{"formula": "CeCl₆Se₄", "sg": "No. 2", "xc": "HSE", "theoretical least direct gap [eV]": 2.28, "theoretical band gap with spin-orbit coupling [eV]": 2.07}